According to SevenNet-l3i5 (machine-learned potential), BaSrCa2As2O (#107) has a Hill shear modulus of 26.78 GPa, a Hill-averaged Young's modulus of 67.33 GPa, a c11 of 91.45 GPa, a c12 of 36.35 GPa, a c13 of 22.99 GPa and a c33 of 73.60 GPa.

At the LDA level, Na2O (Fd-3m) (+2% biaxial strain in the (111) plane) shows a computed bandgap of 1.21 eV.

At the HSE06 level, Hf2ZrCo (#36) (uniaxial strain ε = -2.4% along [100]) shows an electronic DOS in a window of about ±0.2 eV centered on the Fermi energy of 0.735 states/eV per atom, an E_strained − E_unstrained of 6.375 meV/atom and a longitudinal stress in uniaxial tension (+) or compression (−) of -4.568 GPa.

According to r²SCAN, dibarium trisilicate (#4) has an a-axis lattice constant of 12.47 Å, a b of 4.693 Å, a lattice parameter c of 13.99 Å, a D_calc of 3.958 g/cm³, an average nearest-neighbour interatomic distance of 1.774 Å and a β (conventional cell) of 93.49 deg. Measurements on Ba2Si3O8 (phase not stated) find a density of 3.93 g/cm³ (given as specific gravity).

At the LDA level, AgP3O8 (#12) (remark: doubtful: it relaxed to a cell whose proportions differ from the given one's by over 8%) shows a V/N of 10.7 Å³ per atom.

According to PBEsol, Mn2CuGa (P4/mmm) has a formation enthalpy of 0.01 eV/atom.

According to LDA, NbSnS4 (#12) has a computed bandgap of 0.00 eV.

According to PET-OMat-S (machine-learned potential), Pb3SnZnTe5 (#160) has a formation enthalpy of -0.33 eV/atom.